First-principles data

- inverse Heusler Mn2CoAl (F-43m), (110) surface, 4.0 Å film: DFT (PBEsol) WF 4.29 eV
- (100) GePd2Si surface (Pmma), film thickness 7.3 Å: DFT (PBEsol) WF 4.78 eV